Calculated properties

Si₂CGe [Cm], Ga incorporated on the Si sublattice (site 4 of 6), 8.33% Ga; DFT (LDA); density of states within about 0.4 eV of the Fermi level 0.130 states/eV per atom
ZrY₂CaAs₄ [P2/m]; HISS; density of states within about 0.4 eV of the Fermi level 0.083 states/eV per atom